formula & space group & case & measured & functional & remark & result \\
\hline
KAlO2 & Pna2_1, orthorhombic & - & KAlO2 (Pbca): formation enthalpy -1141 kJ/mol (298 K) & r2SCAN & - & formation energy -2.80 eV/atom \\
Sn2ZnO2Cl2 & C2/m, monoclinic & - & - & rVV10 & - & calculated lowest direct bandgap 2.235 eV \\
Sn2PbSi & P3m1, trigonal & keeping the Sn2GeSi lattice & - & PBEsol & without LO-TO splitting & maximum zone-center phonon frequency (no LO-TO splitting) 470 cm-1 \\
SbB3P2As2 & P3m1, trigonal & - & - & GFN1-xTB (tight binding) & - & bulk modulus B 133 GPa \\
YScPt4Zn6 & Immm, orthorhombic & - & - & r2SCAN & - & DOS within ~0.4 eV of EF 0.461 states/eV per atom; largest normal-mode wavenumber at the simulation cell's Brillouin-zone center 272.3 cm-1; mixing energy relative to ScPt2Zn3 and YPt2Zn3 in the P6/mmm structure 2.933 meV/atom \\
Ta2WVS8 & Pmm2, orthorhombic & - & - & HISS & - & net spin moment 0.17 Bohr magnetons per atom \\
BaSrCdAs2 & Cmc2_1, orthorhombic & -1% isotropic strain within the (001) plane & - & HSE06 & - & volume 30.4 A^3/atom \\
CsKSe & P4_2/mmc, tetragonal & keeping the CsKS lattice & - & RS-DDH & - & calculated lowest direct bandgap 3.615 eV \\
La2PdPt & Amm2, orthorhombic & - & - & rev-vdW-DF2 & - & DOS within ~0.2 eV of EF 0.738 states/eV per atom; average electron speed at the Fermi level 5.073 10⁵ m/s \\
Ag3TlTiS4 & P-43m, cubic & - & - & r2SCAN & - & electron effective mass 1.28 mₑ \\
Ir2B3 & P6_3/mmc, hexagonal & - & - & SCAN & - & formation energy -0.14 eV/atom \\
Sc2C3N6 & R-3c & - & - & SevenNet-l3i5 (machine-learned potential) & - & lowest zone-centre optic mode frequency (negative when imaginary) 80.57 cm-1 \\
Y2AgSn & Fm-3m, cubic & - & - & HSE06 & - & DOS within ~0.2 eV of EF 0.593 states/eV per atom; average electron speed at the Fermi level 3.701 10⁵ m/s \\
HgCdSe2 & Pmc21 & - & - & HSE06 & - & calculated electronic band gap 0.67 eV \\
ZnGa2SSe3 & P1, triclinic & - & - & MS-B86bl & - & formation energy -0.61 eV/atom \\
BaSrSe2O8 & P-3m1, trigonal & - & - & r2SCAN & - & calculated electronic band gap 4.71 eV \\